According to HSE06, Mg2Pt4B [Cmmm] (external pressure of 12 GPa) has a density of electronic states g(E) within roughly 0.2 eV on either side of the Fermi level of 0.217 states/eV per atom. At the PBEsol level, MoPt3 [Pmmm] shows a density of electronic states g(E) within roughly 0.2 eV on either side of the Fermi level of 0.705 states/eV per atom, an avg. Fermi velocity v_F of 5.346 10⁵ m/s, a Hill shear modulus of 142.0 GPa, a Young's modulus (Voigt–Reuss–Hill average) of 367.6 GPa, a ΔE (vs. Pmmn phase) of 27.38 meV/atom and a Poisson's ratio (Voigt–Reuss–Hill average) of 0.295. At the r2SCAN+rVV10 level, ScAgZnAl [F-43m] (constrained to the ScCuZnAl lattice) shows a density of electronic states g(E) within roughly 0.2 eV on either side of the Fermi level of 0.262 states/eV per atom and an avg. Fermi velocity v_F of 8.768 10⁵ m/s. According to PBEsol, NbCu2Al [Fm-3m] has a density of electronic states g(E) within roughly 0.2 eV on either side of the Fermi level of 0.733 states/eV per atom, an avg. Fermi velocity v_F of 2.966 10⁵ m/s, a Hill shear modulus of 42.33 GPa, a Young's modulus (Voigt–Reuss–Hill average) of 117.0 GPa, a second-order elastic constant C11 of 189.7 GPa and a second-order elastic constant C12 of 154.1 GPa. At the r2SCAN+rVV10 level, Mo2AlN [P6_3/mmc] shows a density of electronic states g(E) within roughly 0.2 eV on either side of the Fermi level of 0.651 states/eV per atom. At the LDA level, Nb2Mo5 [R-3m] shows a density of electronic states g(E) within roughly 0.2 eV on either side of the Fermi level of 0.515 states/eV per atom. At the r2SCAN-L level, CaRhN [P4_2/mmc] shows a density of electronic states g(E) within roughly 0.2 eV on either side of the Fermi level of 0.467 states/eV per atom. At the r²SCAN level, CaAu2Si2 [I4/mmm] shows a density of electronic states g(E) within roughly 0.2 eV on either side of the Fermi level of 0.261 states/eV per atom. According to PBEsol, MoWSb3 [Cm] (external pressure of 4 GPa) has a density of electronic states g(E) within roughly 0.2 eV on either side of the Fermi level of 0.454 states/eV per atom. At the mTASK level, PuGa2 [P6/mmm] (+0.75% equibiaxial strain in (11-20)) shows a density of electronic states g(E) within roughly 0.2 eV on either side of the Fermi level of 0.846 states/eV per atom, an avg. Fermi velocity v_F of 2.530 10⁵ m/s, a spin polarization near E_F of 60.84 % and a largest on-site spin moment of 5.648 Bohr magnetons. At the PBEsol level, Cu2HgSnS2Te2 [C2] shows a density of electronic states g(E) within roughly 0.2 eV on either side of the Fermi level of 0.054 states/eV per atom. At the LDA level, Nb2SnTe6 [C2/m] (remark: doubtful) shows a density of electronic states g(E) within roughly 0.2 eV on either side of the Fermi level of 0.537 states/eV per atom. According to optB88-vdW, Sn5C2Si3 [Imm2] has a density of electronic states g(E) within roughly 0.2 eV on either side of the Fermi level of 0.195 states/eV per atom. According to r²SCAN, LuGe [Cmcm] (on the lattice of YGe) has a density of electronic states g(E) within roughly 0.2 eV on either side of the Fermi level of 0.434 states/eV per atom, an avg. Fermi velocity v_F of 5.376 10⁵ m/s, a Hill shear modulus of 43.62 GPa, a Young's modulus (Voigt–Reuss–Hill average) of 106.1 GPa, a Poisson's ratio (Voigt–Reuss–Hill average) of 0.216 and a polycrystalline longitudinal elastic wave velocity v_l of 3.648 km/s. According to LAK, LaPdIn4Ga2 [P4/mmm] has a density of electronic states g(E) within roughly 0.2 eV on either side of the Fermi level of 0.256 states/eV per atom. According to LDA, Pd2Au3AgIn3 [P-62m] (external pressure of 5 GPa) has a density of electronic states g(E) within roughly 0.2 eV on either side of the Fermi level of 0.329 states/eV per atom. At the LDA level, AgRu7 [Fm-3m] (constrained to the AgAl7 lattice) shows a density of electronic states g(E) within roughly 0.2 eV on either side of the Fermi level of 1.651 states/eV per atom. According to N12, HfMnSb [P4/nmm] has a density of electronic states g(E) within roughly 0.2 eV on either side of the Fermi level of 0.782 states/eV per atom. At the OFR2 level, Pd6NiBi [P4/mmm] shows a density of electronic states g(E) within roughly 0.2 eV on either side of the Fermi level of 1.260 states/eV per atom, a spin polarization near E_F of -44.41 % and a largest on-site spin moment of 0.914 Bohr magnetons. At the r2SCAN+SOC level, Rh7In [Fm-3m] shows a density of electronic states g(E) within roughly 0.2 eV on either side of the Fermi level of 1.017 states/eV per atom. At the r²SCAN level, YAgCuSn [F-43m] (constrained to the YAgCuPb lattice) shows a density of electronic states g(E) within roughly 0.2 eV on either side of the Fermi level of 0.329 states/eV per atom. According to rev-vdW-DF2, PtTaBr6 [C2/m] has a density of electronic states g(E) within roughly 0.2 eV on either side of the Fermi level of 0.433 states/eV per atom. According to SCAN, Co3Si [Pm-3m] has a density of electronic states g(E) within roughly 0.2 eV on either side of the Fermi level of 0.608 states/eV per atom, an avg. Fermi velocity v_F of 3.413 10⁵ m/s, a spin polarization near E_F of -23.10 % and a largest on-site spin moment of 1.571 Bohr magnetons. According to PBEsol, Ru3CuGa4 [R-3m] (external pressure of 8 GPa) has a density of electronic states g(E) within roughly 0.2 eV on either side of the Fermi level of 0.254 states/eV per atom. According to r²SCAN, AgInSe2 [R-3m] (under +2.4% shear between [0001] and [11-20]) has a density of electronic states g(E) within roughly 0.2 eV on either side of the Fermi level of 0.146 states/eV per atom, a strain energy of -0.459 meV/atom and a shear stress τ of -0.009 GPa. In the lab, unstrained URhAl (ZrNiAl type, P-62m) shows an ordered moment of 0.94 μB (for U, polarized neutron diffraction). According to WC, URhAl [P-62m] (+2.25% uniaxial strain along [0001]) has a density of electronic states g(E) within roughly 0.2 eV on either side of the Fermi level of 1.618 states/eV per atom, a spin polarization near E_F of 49.19 % and a largest on-site spin moment of 1.657 Bohr magnetons. At the LDA level, Zr4Cd [C2/m] shows a density of electronic states g(E) within roughly 0.2 eV on either side of the Fermi level of 1.080 states/eV per atom. According to r²SCAN, Sc2Ag2Cu2MgIn [P-4m2] (on the lattice of Sc2Ag2Cu2InGa) has a density of electronic states g(E) within roughly 0.2 eV on either side of the Fermi level of 0.492 states/eV per atom, a Hill shear modulus of 42.38 GPa, a Young's modulus (Voigt–Reuss–Hill average) of 112.8 GPa, a second-order elastic constant C11 of 184.8 GPa, a second-order elastic constant C12 of 50.78 GPa and a second-order elastic constant C13 of 96.63 GPa. At the HSE06 level, V3Ru3Ga2 [R3m] shows a density of electronic states g(E) within roughly 0.2 eV on either side of the Fermi level of 0.302 states/eV per atom. At the r²SCAN level, YCuAl4Ge2 [R-3m] shows a density of electronic states g(E) within roughly 0.2 eV on either side of the Fermi level of 0.155 states/eV per atom, a Hill shear modulus of 62.78 GPa, a Young's modulus (Voigt–Reuss–Hill average) of 152.8 GPa, a second-order elastic constant C11 of 179.4 GPa, a second-order elastic constant C12 of 53.83 GPa and a second-order elastic constant C13 of 43.24 GPa. At the rev-vdW-DF2 level, CaYAg2Sn2 [P-3m1] shows a density of electronic states g(E) within roughly 0.2 eV on either side of the Fermi level of 0.463 states/eV per atom. According to r²SCAN, CoPtPd2 [Pmmm] has a density of electronic states g(E) within roughly 0.2 eV on either side of the Fermi level of 0.917 states/eV per atom, an avg. Fermi velocity v_F of 3.465 10⁵ m/s, a spin polarization near E_F of -53.43 % and a largest on-site spin moment of 2.298 Bohr magnetons.